Simulation summary

When a Mg dopant on a Hf site paired with the O vacancy in ordered Hf0.5Zr0.5O2 [Pc, monoclinic] (atomically ordered alloy, global-minimum geometry for each charge state q) is calculated with DD-r2SCAN (remark: not checked against measurements), the V_rel (q = 0) is 0.3 Å^3, the slope of the defect formation energy versus biaxial strain in the (001) plane (tensile positive) for charge state 0 is 63 meV/% and the ∂E_form/∂ε for [100] uniaxial loading with free lateral relaxation, tensile strain positive, charge 0 is 37 meV/%. We ran r2SCAN meta-GGA on a N dopant on an O site paired with a N dopant on an O site in theta-Al2O3 (global-minimum configuration found for each charge state) (remark: the pair may not be bound; not checked against measurements) and found that its relaxation volume for q = -2, E_F at the VBM is 7.9 Å^3, its V_rel (q = -2, E_F = CBM) is -6.5 Å^3, its gradient of formation energy against tensile biaxial strain, (001) plane, charge -2, p-type limit (E_F at VBM) is -170 meV/% and its rate of change of formation energy with axial tensile strain, stress applied along [100] only, charge -2, electron chemical potential at the valence band maximum is -56 meV/%. We ran HSE06 hybrid DFT on a B dopant on a Ga site paired with interstitial Be in GaN (global-minimum configuration found for each charge state) (remark: not checked against measurements) and found that its relaxation volume for q = +2, E_F at the VBM is -1.8 Å^3, its V_rel (q = +2, E_F = CBM) is 10.4 Å^3, its gradient of formation energy against tensile biaxial strain, (001) plane, charge +2, p-type limit (E_F at VBM) is -46 meV/%, its strain sensitivity of the defect formation energy under [100] uniaxial tensile stress, signed minimum over orientations (q = +2, Fermi level at VBM) is -44 meV/% and its maximum strain derivative of the defect formation energy over orientations, uniaxial tension along [100], charge state +2, Fermi level at the VBM is 41 meV/%. We ran DD-r2SCAN on a S dopant on a N site paired with a S dopant on a N site in AlN (global-minimum configuration found for each charge state) (remark: not checked against measurements) and found that its relaxation volume for q = -1, E_F at the VBM is 31.5 Å^3, its V_rel (q = -1, E_F = CBM) is 24.5 Å^3, its gradient of formation energy against tensile biaxial strain, (001) plane, charge -1, p-type limit (E_F at VBM) is -654 meV/%, its strain sensitivity of the defect formation energy under [100] uniaxial tensile stress, signed minimum over orientations (q = -1, Fermi level at VBM) is -250 meV/% and its maximum strain derivative of the defect formation energy over orientations, uniaxial tension along [100], charge state -1, Fermi level at the VBM is -197 meV/%. We ran DD-r2SCAN on a Ta dopant on a Hf site paired with an Y dopant on a Hf site in ferroelectric orthorhombic HfO2 (global-minimum configuration found for each charge state) (remark: not checked against measurements) and found that its relaxation volume for q = -1, E_F at the VBM is 6.2 Å^3 and its V_rel (q = -1, E_F = CBM) is 4.4 Å^3. When Ti on Si's site next to interstitial O in 4H-SiC [P63mc] (in its lowest form at each charge) is calculated with HSE06 hybrid DFT (remark: not checked against measurements), the relaxation volume for q = +1, E_F at the VBM is 14.1 Å^3, the V_rel (q = +1, E_F = CBM) is 14.5 Å^3, the gradient of formation energy against tensile biaxial strain, (001) plane, charge +1, p-type limit (E_F at VBM) is -561 meV/%, the strain sensitivity of the defect formation energy under [100] uniaxial tensile stress, signed minimum over orientations (q = +1, Fermi level at VBM) is -274 meV/% and the maximum strain derivative of the defect formation energy over orientations, uniaxial tension along [100], charge state +1, Fermi level at the VBM is -119 meV/%. We ran r2SCAN meta-GGA on an Ag dopant on a Zn site paired with a Sn dopant on a Zn site in ZnO (global-minimum configuration found for each charge state) (remark: not checked against measurements) and found that its relaxation volume for q = +2, E_F at the VBM is 19.8 Å^3, its V_rel (q = +2, E_F = CBM) is 23.1 Å^3, its gradient of formation energy against tensile biaxial strain, (001) plane, charge +2, p-type limit (E_F at VBM) is -263 meV/%, its strain sensitivity of the defect formation energy under [100] uniaxial tensile stress, signed minimum over orientations (q = +2, Fermi level at VBM) is -100 meV/% and its maximum strain derivative of the defect formation energy over orientations, uniaxial tension along [100], charge state +2, Fermi level at the VBM is -53 meV/%. We ran DD-r2SCAN on an Al dopant on a Mg site paired with a N dopant on an O site in MgO (global-minimum configuration found for each charge state) (remark: the pair may not be bound; not checked against measurements) and found that its relaxation volume for q = +2, E_F at the VBM is 2.9 Å^3 and its V_rel (q = +2, E_F = CBM) is 23.6 Å^3. When a F dopant on an O site paired with a Mg dopant on a Sc site in bixbyite Sc2O3 (global-minimum configuration found for each charge state) is calculated with DD-r2SCAN (remark: the pair may not be bound; not checked against measurements), the relaxation volume for q = -2, E_F at the VBM is 4.2 Å^3, the V_rel (q = -2, E_F = CBM) is 1.6 Å^3, the minimum dE_f/dε over defect orientations for biaxial tensile strain in the (001) plane, q = -2, E_F at the VBM is -58 meV/%, the (dE_f/dε_∥)_max over orientations, (001) biaxial strain, tension positive, q = -2, E_F = E_VBM is -51 meV/%, the strain sensitivity of the defect formation energy under [110] uniaxial tensile stress, signed minimum over orientations (q = -2, Fermi level at VBM) is -38 meV/% and the maximum strain derivative of the defect formation energy over orientations, uniaxial tension along [110], charge state -2, Fermi level at the VBM is -7 meV/%. We ran r2SCAN meta-GGA on a Sn dopant on a Ga site paired with the Ga vacancy in GaP (lowest-energy state along the hop path) (remark: a rival form or path lies close; not checked against measurements) and found that its relaxation volume for q = -2, E_F at the VBM is -3.5 Å^3 and its V_rel (q = -2, E_F = CBM) is 2.6 Å^3. When a P dopant on a Si site paired with a P dopant on a Si site in zircon-type HfSiO4 (global-minimum configuration found for each charge state) is calculated with r2SCAN meta-GGA (remark: the pair may not be bound; not checked against measurements), the relaxation volume for q = -2, E_F at the VBM is 8.5 Å^3, the V_rel (q = -2, E_F = CBM) is 0.6 Å^3, the gradient of formation energy against tensile biaxial strain, (001) plane, charge -2, p-type limit (E_F at VBM) is -141 meV/%, the strain sensitivity of the defect formation energy under [100] uniaxial tensile stress, signed minimum over orientations (q = -2, Fermi level at VBM) is -75 meV/% and the maximum strain derivative of the defect formation energy over orientations, uniaxial tension along [100], charge state -2, Fermi level at the VBM is -59 meV/%. When Zn on Ca's site next to a vacancy of Ca in CaF2 [Fm-3m] (in the lowest form on its migration path) is calculated with r2SCAN meta-GGA (remark: a rival form or path lies close; an unsure charge correction; not checked against measurements), the relaxation volume for q = -2, E_F at the VBM is 9.8 Å^3 and the V_rel (q = -2, E_F = CBM) is -11.7 Å^3. We ran r2SCAN meta-GGA on substitutional Se in Ge (global-minimum configuration found for each charge state) and found that its relaxation volume for q = +2, E_F at the VBM is 10.6 Å^3, its V_rel (q = +2, E_F = CBM) is 25.5 Å^3, its gradient of formation energy against tensile biaxial strain, (001) plane, charge +2, p-type limit (E_F at VBM) is -62 meV/% and its rate of change of formation energy with axial tensile strain, stress applied along [110] only, charge +2, electron chemical potential at the valence band maximum is -30 meV/%. We ran r2SCAN meta-GGA on a Nb dopant on a Zr site paired with interstitial H in monoclinic ZrO2 (global-minimum configuration found for each charge state) (remark: not checked against measurements) and found that its V_rel (q = 0) is -2.7 Å^3, its slope of the defect formation energy versus biaxial strain in the (001) plane (tensile positive) for charge state 0 is -9 meV/% and its ∂E_form/∂ε for [100] uniaxial loading with free lateral relaxation, tensile strain positive, charge 0 is 7 meV/%. We ran HSE06 hybrid DFT on a Ca dopant on an Y site paired with a Zr dopant on an Y site in cubic Y2O3 (global-minimum configuration found for each charge state) (remark: not checked against measurements) and found that its V_rel (q = 0) is -5.1 Å^3, its minimum dE_f/dε over defect orientations for biaxial tensile strain in the (001) plane, charge state 0 is 43 meV/%, its upper bound over defect orientations of the formation energy change per unit tensile biaxial strain in the (001) plane, defect charge 0 is 56 meV/%, its strain sensitivity of the defect formation energy under [110] uniaxial tensile stress, signed minimum over orientations (q = 0) is 3 meV/% and its maximum ∂E_form/∂ε over orientations, uniaxial tension along [110] with lateral relaxation, charge state 0 is 36 meV/%. We ran r2SCAN meta-GGA on P on In's site next to P on In's site in zinc-blende InP [F-43m] (in its lowest form at each charge) and found that its relaxation volume for q = -2, E_F at the VBM is -11.9 Å^3, its V_rel (q = -2, E_F = CBM) is -39.3 Å^3, its minimum dE_f/dε over defect orientations for biaxial tensile strain in the (001) plane, q = -2, E_F at the VBM is -30 meV/%, its (dE_f/dε_∥)_max over orientations, (001) biaxial strain, tension positive, q = -2, E_F = E_VBM is 190 meV/%, its strain sensitivity of the defect formation energy under [110] uniaxial tensile stress, signed minimum over orientations (q = -2, Fermi level at VBM) is -34 meV/% and its maximum strain derivative of the defect formation energy over orientations, uniaxial tension along [110], charge state -2, Fermi level at the VBM is 117 meV/%. We ran DFT (PBEsol) on interstitial Br in rhombohedral LaAlO3 (lowest-energy state along the hop path) (remark: rough, as the host's stress is far from linear; a rival form or path lies close; not checked against measurements) and found that its relaxation volume for q = -1, E_F at the VBM is 32.6 Å^3 and its V_rel (q = -1, E_F = CBM) is 33.8 Å^3. We ran r2SCAN meta-GGA on interstitial I in RhAl [Pm-3m, cubic] (lowest-energy site, I coordinated by 2 Al and 4 Rh, host Al pushed off lattice sites) (remark: rough, from a coarse k-mesh) and found that its V_rel is 43.4 Å^3. We ran DD-r2SCAN on an Au dopant on a Ga site in GaAs (global-minimum configuration found for each charge state) and found that its relaxation volume for q = -1, E_F at the VBM is 4.2 Å^3, its V_rel (q = -1, E_F = CBM) is -14.0 Å^3, its minimum dE_f/dε over defect orientations for biaxial tensile strain in the (001) plane, q = -1, E_F at the VBM is -91 meV/%, its (dE_f/dε_∥)_max over orientations, (001) biaxial strain, tension positive, q = -1, E_F = E_VBM is 12 meV/%, its strain sensitivity of the defect formation energy under [110] uniaxial tensile stress, signed minimum over orientations (q = -1, Fermi level at VBM) is -45 meV/% and its maximum strain derivative of the defect formation energy over orientations, uniaxial tension along [110], charge state -1, Fermi level at the VBM is 6 meV/%. When Fe on Ga's site next to Hf on Ga's site in beta-Ga2O3 [C2/m] (in its lowest form at each charge) is calculated with DD-r2SCAN (remark: not checked against measurements), the relaxation volume for q = +1, E_F at the VBM is 10.0 Å^3 and the V_rel (q = +1, E_F = CBM) is 17.2 Å^3. When interstitial C in WSi2 [I4/mmm, tetragonal] (another low-energy site, C with 2 W and 4 Si neighbors, 1.61 Å from the nearest ideal W lattice position) is calculated with r2SCAN meta-GGA (remark: rough, from a coarse k-mesh), the V_rel is 12.1 Å^3. We ran r2SCAN meta-GGA on interstitial O paired with the Al vacancy in Al3Ta [I4/mmm, tetragonal] (D022-type structure, Al vacancy at 4d) and found that its Ω_rel (supercell size: 256 sites) is 3.9 Å^3, its d_min(defect–Al) is 1.89 Å, its O–vacancy-centre distance is 2.05 Å and its Bader charge of the O defect atom is -1.86 e. We ran r2SCAN meta-GGA on As on B's site next to a vacancy of B in cubic BAs [F-43m] (in its lowest form at each charge) (remark: the spin is unsure; not checked against measurements) and found that its relaxation volume for q = +1, E_F at the VBM is 14.6 Å^3, its V_rel (q = +1, E_F = CBM) is 13.5 Å^3, its minimum dE_f/dε over defect orientations for biaxial tensile strain in the (001) plane, q = +1, E_F at the VBM is -237 meV/%, its (dE_f/dε_∥)_max over orientations, (001) biaxial strain, tension positive, q = +1, E_F = E_VBM is -118 meV/%, its strain sensitivity of the defect formation energy under [110] uniaxial tensile stress, signed minimum over orientations (q = +1, Fermi level at VBM) is -124 meV/% and its maximum strain derivative of the defect formation energy over orientations, uniaxial tension along [110], charge state +1, Fermi level at the VBM is -56 meV/%. We ran HSE06 hybrid DFT on interstitial In in cubic BN (lowest-energy state along the hop path) (remark: not checked against measurements) and found that its relaxation volume for q = +1, E_F at the VBM is 26.3 Å^3 and its V_rel (q = +1, E_F = CBM) is 26.9 Å^3.